DFT results

According to HSE06, FeSc2Si2 in Immm has a D(E) averaged from about 0.2 eV below to about 0.2 eV above EF of 0.209 states/eV per atom.
At the LDA level, BiSbSe3 in Cc (remark: doubtful: it includes the strain energy of another functional's geometry) shows a formation energy from the elements of -0.2 eV per atom.